DFT results

- clean TiN(100) surface, reaction Mo(CO)6 → Mo(CO)5* + CO* at a full inhibitor layer of pivalic acid (bound by tBuCOOH → C5H9O2* + ½ H2; 3.9 per nm²), 1.78 nm² slab cell, gas phase at 10 Pa: transition-state theory on r2SCAN+rVV10 (remark: not checked against measurements; from a constrained structure, not a true saddle; its electronic state is in doubt; the reference layer relaxed to a lower form; with estimated vibrations) log10(ν / s⁻¹) of the reaction out of the adsorbed state at 250 °C 10.6, log10 of the first-order rate constant for reaction of the adsorbed species, in s⁻¹, at 250 °C -44.9
- methylated amorphous SiO2 (a model of SiOCH), with 2.8 Si-CH3 and 1.4 OH per nm², carrying the product of O-H* + CoCp2 → O-Co(C5H5)* + CpH, reaction Co(C5H5)* + H2 → CoH(C5H5)* + H* (with that H on an atom that held the fragment), 1.45 nm² slab cell, gas phase at 10 Pa: transition-state theory on rev-vdW-DF2//r2SCAN+rVV10 (remark: not checked against measurements; a spin crossing wasn't calculated; one patch of a glass that a learned potential made; the precursor's own reaction is doubtful; the product can fall back, so it assumes a further step that takes 1 s; the slab may have a lower form; with estimated vibrations) log10 of the net rate per site in s⁻¹ at 150 °C, ignoring competing reactions -11.1, log10 of the net rate per site in s⁻¹ at 250 °C, ignoring competing reactions -11.2, log10 of the net rate per site in s⁻¹ at 350 °C, ignoring competing reactions -11.3, log10 of the net rate per site in s⁻¹ at 450 °C, ignoring competing reactions -11.4
- a-HfO<sub>2</sub> (6.7 OH/nm²), reaction Si3H8 → SiH(SiH3)2* + H*, 1.19 nm² slab cell, gas phase at 10 Pa: transition-state theory on rev-vdW-DF2//r2SCAN+rVV10 (remark: this method missed its lab check on sticking probabilities; one patch of a glass that a learned potential made; with estimated vibrations) log10 of the first-order rate constant for reaction of the adsorbed species, in s⁻¹, at 250 °C 1.4
- Si<sub>0.5</sub>Ge<sub>0.5</sub>(100):OH,H with OH on Si and H on Ge in each dimer, alternating sides along the row, reaction Ge-H* + Ru(EtCp)2 → Ge-Ru(EtCp)* + EtCpH (Ru(EtCp)2 = bis(ethylcyclopentadienyl)ruthenium), 1.22 nm² slab cell, gas phase at 10 Pa: transition-state theory on rev-vdW-DF2//r2SCAN+rVV10 (remark: not checked against measurements; one random arrangement of the alloy) −k<sub>B</sub> d ln k<sub>des</sub>/d(1/T) of the gaseous product at 250 °C 1.57 eV, common logarithm of k<sub>des</sub> in s⁻¹ for the volatile product at 250 °C 4.3
- bare Ru(0001), reaction [C2H3O2]* + Ru(acac)3 → acac* + [C2H3O2]Ru(acac)2* (Ru(acac)3 = tris(acetylacetonato)ruthenium) at a full inhibitor layer of acetic acid (bound by AcOH → C2H3O2* + ½ H2; 7.6 per nm²), 1.57 nm² cell, gas at 10 Pa: transition-state theory on r2SCAN+rVV10 (remark: not checked against measurements; a structure isn't fully relaxed; a surface atom is drawn up, over an unknown barrier; from a constrained structure, not a true saddle; the final products' energy is unknown; with estimated vibrations) log10 of the net rate per site in s⁻¹ at 150 °C, ignoring competing reactions -69.7, log10 of the net rate per site in s⁻¹ at 250 °C, ignoring competing reactions -57.8, log10 of the net rate per site in s⁻¹ at 350 °C, ignoring competing reactions -49.6
- clean (110) surface of tungsten, reaction W(CO)6 → W(CO)5* + CO* at a full inhibitor layer of aniline (bound by aniline → C6H6N* + ½ H2; 2.7 per nm²), less one molecule per cell,, 1.48 nm² slab cell, gas phase at 10 Pa: transition-state theory on r2SCAN+rVV10 (remark: not checked against measurements; from a constrained structure, not a true saddle; other bonds change too; the top may be a constrained point on the way into the layer; with estimated vibrations) log10 of the net rate per site in s⁻¹ at 150 °C, ignoring competing reactions 3.7, log10 of the net rate per site in s⁻¹ at 250 °C, ignoring competing reactions 3.0, log10 of the net rate per site in s⁻¹ at 350 °C, ignoring competing reactions 2.4
- Cp2MoH2-exposed amorphous Ta<sub>2</sub>O<sub>5</sub> (4.7 OH·nm⁻²) carrying O-MoH(C<sub>5</sub>H<sub>5</sub>)<sub>2</sub>* from reaction with O-H*, with H<sub>2</sub> released, reaction MoH(C5H5)2* + H2 → MoH2(C5H5)* + CpH, 1.27 nm² slab cell, gas phase at 10 Pa: transition-state theory on rev-vdW-DF2//r2SCAN+rVV10 (remark: not checked against measurements; one patch of a glass that a learned potential made; the precursor's own reaction is doubtful; the slab has a lower form) log10 of the net rate per site in s⁻¹ at 150 °C, ignoring competing reactions -19.9, log10 of the net rate per site in s⁻¹ at 250 °C, ignoring competing reactions -15.6, log10 of the net rate per site in s⁻¹ at 350 °C, ignoring competing reactions -12.7, log10 of the net rate per site in s⁻¹ at 450 °C, ignoring competing reactions -10.6
- clean (111) surface of copper, reaction [C2H3O2]* + Ru(EtCp)(dmpd) → dmpd* + [C2H3O2]Ru(EtCp)* (Ru(EtCp)(dmpd) = (2,4-dimethylpentadienyl)(ethylcyclopentadienyl)ruthenium) at a full inhibitor layer of acetic acid (bound by AcOH → C2H3O2* + ½ H2; 6.7 per nm²), 1.48 nm² slab cell, gas phase at 10 Pa: transition-state theory on optB88-vdW//r2SCAN+rVV10 (remark: not checked against measurements; a surface atom is drawn up, over an unknown barrier; from a constrained structure, not a true saddle; the final products' energy is unknown; with estimated vibrations) log10 of the net rate per site in s⁻¹ at 150 °C, ignoring competing reactions -41.7, log10 of the net rate per site in s⁻¹ at 250 °C, ignoring competing reactions -33.9, log10 of the net rate per site in s⁻¹ at 350 °C, ignoring competing reactions -28.6
- clean (111) surface of platinum, tricarbonyl(trimethylenemethane)ruthenium adsorbed on a full inhibitor layer of 3-hexyne (bound by hexyne → C6H9* + ½ H2; 3.0 per nm²), less one molecule per cell,, 1.67 nm² slab cell, gas phase at 10 Pa: transition-state theory on optB88-vdW//r2SCAN+rVV10 (remark: not checked against measurements; it binds more strongly between the inhibitors; rates may be too high at low temperature; with estimated vibrations) log10 θ<sub>eq</sub> of the intact molecule at 250 °C, neglecting reactions -13.3
- amorphous MoO3 with 4.1 OH per nm² (a model of molybdenum's native oxide), reaction O-H* + Ru(EtCp)2 → O-Ru(EtCp)* + EtCpH (Ru(EtCp)2 = bis(ethylcyclopentadienyl)ruthenium) at a full inhibitor layer of pyridine (bound by pyridine → C5H4N* + H*; 2.0 per nm²), less one molecule per cell,, 1.46 nm² cell, gas at 10 Pa: transition-state theory on rev-vdW-DF2//r2SCAN+rVV10 (remark: not checked against measurements; a structure isn't fully relaxed; from a constrained structure, not a true saddle; one patch of a glass that a learned potential made; with estimated vibrations) log10 of the net rate per site in s⁻¹ at 150 °C, ignoring competing reactions -9.1, log10 of the net rate per site in s⁻¹ at 250 °C, ignoring competing reactions -6.5, log10 of the net rate per site in s⁻¹ at 350 °C, ignoring competing reactions -4.8
- amorphous Si3N4 with 4.3 NH2 and 4.3 NH per nm², carrying the product of N-H* + Ru(dmpd)2 → N-Ru(dmpd)* + Hdmpd, reaction Ru(dmpd)* + H2 → RuH(dmpd)* + H* (with that H on an atom that held the fragment), 1.16 nm² slab cell, gas phase at 10 Pa: transition-state theory on r2SCAN+rVV10 (remark: not checked against measurements; its edge-sharing tetrahedra may be unusually reactive; one patch of a glass that a learned potential made; the precursor's own reaction is doubtful; the product can fall back, so it assumes a further step that takes 1 s; the slab has a lower form) log10 of the net rate per site in s⁻¹ at 150 °C, ignoring competing reactions -8.7, log10 of the net rate per site in s⁻¹ at 250 °C, ignoring competing reactions -9.1, log10 of the net rate per site in s⁻¹ at 350 °C, ignoring competing reactions -9.4, log10 of the net rate per site in s⁻¹ at 450 °C, ignoring competing reactions -9.6
- Si(100)-(2×1) with one Si–NH<sub>2</sub> and one Si–H per dimer and all Si–NH<sub>2</sub> sites along the same edge of the row, reaction [C4H9S]* + HfCl4 → Cl* + [C4H9S]HfCl3 at a full inhibitor layer of butanethiol (bound by BuSH + NH2* → C4H9S* + NH3; 3.4 per nm²), 1.18 nm² slab cell, gas phase at 10 Pa: transition-state theory on r2SCAN+rVV10 (remark: not checked against measurements; an unconfirmed saddle; the separated products may be too high; with estimated vibrations) log10 of the net rate per site in s⁻¹ at 150 °C, ignoring competing reactions -7.0, log10 of the net rate per site in s⁻¹ at 250 °C, ignoring competing reactions -5.7, log10 of the net rate per site in s⁻¹ at 350 °C, ignoring competing reactions -4.7
- hydroxylated hexagonal La<sub>2</sub>O<sub>3</sub>(0001) (10.0 OH/nm²), reaction [C6H6N]* + HfCl4 → Cl* + [C6H6N]HfCl3 at a full inhibitor layer of aniline (bound by aniline + OH* → C6H6N* + H2O; 3.3 per nm²), 1.20 nm² slab cell, gas phase at 10 Pa: transition-state theory on r2SCAN+rVV10 (remark: not checked against measurements; from a constrained structure, not a true saddle; the constraint may raise the top; the products lie above the transition state; the slab has a lower form; the surface has many forms, and lower ones may exist; with estimated vibrations) Arrhenius activation energy for reaction from the adsorbed state (250 °C) 0.31 eV, log10(ν / s⁻¹) of the reaction out of the adsorbed state at 250 °C 13.1, log10 of the first-order rate constant for reaction of the adsorbed species, in s⁻¹, at 250 °C 10.2, log10 of the reactive sticking coefficient at 250 °C -2.2
- pristine W(110) compared with an amorphous Si<sub>3</sub>N<sub>4</sub> surface carrying 4.3 NH<sub>2</sub> and 4.3 NH groups per nm², initial uptake of tris(acetylacetonato)ruthenium with no inhibitor, precursor gas at 10 Pa: transition-state theory on rev-vdW-DF2//r2SCAN+rVV10 (no better than guessing on published processes) (remark: this method missed its lab check on sticking probabilities; first steps on ideal surfaces, not a film's selectivity; one patch of a glass that a learned potential made; the slab has a lower form; this approach missed its lab check on selectivity; uptake on W(110) may be too high) log10 of the W(110)/Si<sub>3</sub>N<sub>4</sub> uptake rate ratio at 150 °C 16.0, log10 of the W(110)/Si<sub>3</sub>N<sub>4</sub> uptake rate ratio at 250 °C 14.4, log10 of the W(110)/Si<sub>3</sub>N<sub>4</sub> uptake rate ratio at 350 °C 13.3
- hydroxylated monoclinic ZrO<sub>2</sub> (-111) surface with a bridging OH density of 4.5 nm⁻², reaction Ru(tmm)(CO)3 → Ru(tmm)(CO)2* + CO (Ru(tmm)(CO)3 = tricarbonyl(trimethylenemethane)ruthenium) at a full inhibitor layer of ethanol (bound by EtOH + OH* → C2H5O* + H2O; 4.5 per nm²), 1.33 nm² slab cell, gas phase at 10 Pa: transition-state theory on r2SCAN+rVV10 (remark: not checked against measurements; a higher saddle may lie on the way; from a constrained structure, not a true saddle; other bonds change too; the constraint may raise the top; with estimated vibrations) log10 of the net rate per site in s⁻¹ at 150 °C, ignoring competing reactions -33.4, log10 of the net rate per site in s⁻¹ at 250 °C, ignoring competing reactions -27.2, log10 of the net rate per site in s⁻¹ at 350 °C, ignoring competing reactions -22.9
- native oxide of Co metal (wurtzite CoO(0001) model, 5.7 bridging OH groups per nm²), (cyclopentadienyl)tris(dimethylamido)hafnium adsorbed, 1.40 nm² slab cell, gas phase at 10 Pa: transition-state theory on optB88-vdW//r2SCAN+rVV10 (remark: not checked against measurements; includes a rearrangement of the surface; this method nearly closes the oxide's gap) log10 θ<sub>eq</sub> of the intact molecule at 250 °C, neglecting reactions -4.7
- clean (010) surface of orthorhombic NiSi (Pnma, b < a and b < c), reaction MoCl5 → MoCl4* + Cl* at a full inhibitor layer of butanethiol (bound by BuSH → C4H9S* + H*; 4.4 per nm²), in-plane cell area 1.13 nm²: optB88-vdW//r2SCAN+rVV10 (remark: not checked against measurements; other bonds change too; the slab has a lower form) energy change of reaction from isolated reactants to adsorbed products -0.70 eV
- hydroxylated wurtzite ZnO(0001), with 5.6 bridging OH per nm², Mo(CO)6 adsorbed, 1.08 nm² cell: transition-state theory on ωB97M-V//r2SCAN+rVV10 (remark: not checked against measurements; the polar slab has an unscreened field) Arrhenius activation energy E<sub>a</sub>,des for desorption of the intact molecule, T = 250 °C 0.48 eV, lg(k<sub>des</sub>/s⁻¹), molecular desorption, T = 150 °C 11.2, lg(k<sub>des</sub>/s⁻¹), molecular desorption, T = 250 °C 12.3, lg(k<sub>des</sub>/s⁻¹), molecular desorption, T = 350 °C 13.0
- model Ru native oxide: disordered RuO<sub>2</sub> overlayer on Ru(0001), 3.8 OH per nm², reaction O-H* + Ru(EtCp)2 → O-Ru(EtCp)* + EtCpH (Ru(EtCp)2 = bis(ethylcyclopentadienyl)ruthenium) at a full inhibitor layer of pyridine (bound by pyridine → pyridine*; 1.9 per nm²), less one molecule per cell,, 1.57 nm² slab cell, gas phase at 10 Pa: transition-state theory on r2SCAN+rVV10 (remark: not checked against measurements; one patch of a glass that a learned potential made; with estimated vibrations) log10(ν / s⁻¹) of the reaction out of the adsorbed state at 250 °C 12.6, log10 of the first-order rate constant for reaction of the adsorbed species, in s⁻¹, at 250 °C -4.0
- (0001) face of 4H-SiC with a single OH on every outermost silicon, reaction Mo(PhEt)2 → Mo(PhEt)* + PhEt (Mo(PhEt)2 = bis(ethylbenzene)molybdenum), in-plane cell area 0.98 nm²: r2SCAN+rVV10 (remark: not checked against measurements; on the hexagonally stacked one of this polytype's two terraces) overall reaction energy, separated reactants to separated products 1.10 eV
- clean (110) surface of molybdenum, AlCl3 adsorbed, in-plane cell area 1.12 nm²: RPBE//r2SCAN+rVV10 (remark: not checked against measurements) E<sub>ads</sub> of the molecule (negative = bound) -1.50 eV
- a-InGaZnO<sub>4</sub> (6.9 OH/nm²), reaction O-H* + Ru(tmm)(CO)3 → O-Ru(CO)3(tmm·H)* (Ru(tmm)(CO)3 = tricarbonyl(trimethylenemethane)ruthenium) at a full inhibitor layer of aniline (bound by aniline + OH* → C6H6N* + H2O; 4.3 per nm²), less one molecule per cell,, in-plane cell area 1.16 nm²: rev-vdW-DF2//r2SCAN+rVV10 (remark: not checked against measurements; one patch of a glass that a learned potential made; the slab has a lower form) ΔE‡ relative to the separated reactants 1.49 eV, E<sub>TS</sub> − E<sub>IS</sub>, with the adsorbed state as initial state (IS) 2.06 eV, inhibitor-induced shift in transition-state energy (inhibited minus uninhibited surface, each at its best site) 1.10 eV
- bare TiN(100) vs. a-SiO<sub>2</sub>, σ(OH) = 4.1 nm⁻², initial uptake of dicarbonyl(cyclopentadienyl)(ethyl)ruthenium with no inhibitor, precursor gas at 10 Pa: transition-state theory on rev-vdW-DF2//r2SCAN+rVV10 (no better than guessing on published processes) (remark: this method missed its lab check on sticking probabilities; first steps on ideal surfaces, not a film's selectivity; one patch of a glass that a learned potential made; the limits are for a further step that takes 1 s or no time; the slab has a lower form; this approach missed its lab check on selectivity; uptake on SiO2 is rough; uptake on TiN(100) may be too high) lower limit of lg(r_TiN(100)/r_SiO<sub>2</sub>) at 150 °C 2.7, lower limit of lg(r_TiN(100)/r_SiO<sub>2</sub>) at 250 °C 2.4, upper limit of the base-10 logarithm of the uptake rate on TiN(100) relative to SiO<sub>2</sub> at 150 °C 4.8, upper limit of the base-10 logarithm of the uptake rate on TiN(100) relative to SiO<sub>2</sub> at 250 °C 3.5
- Ge(100)-(2×1), with one H on each dimer atom, reaction PCl3 → PCl2* + Cl*, 1.28 nm² cell, gas at 10 Pa: transition-state theory on optB88-vdW//r2SCAN+rVV10 (remark: r2SCAN+rVV10 missed its lab check on sticking probabilities; a structure isn't fully relaxed; an approximate top, which may be no true saddle; other bonds change too; the product can fall back, so it assumes a further step that takes 1 s; the saddle may be that of another motion) log10 of the net rate per site in s⁻¹ at 150 °C, ignoring competing reactions -10.9, log10 of the net rate per site in s⁻¹ at 250 °C, ignoring competing reactions -8.9, log10 of the net rate per site in s⁻¹ at 350 °C, ignoring competing reactions -8.9, log10 of the net rate per site in s⁻¹ at 450 °C, ignoring competing reactions -9.4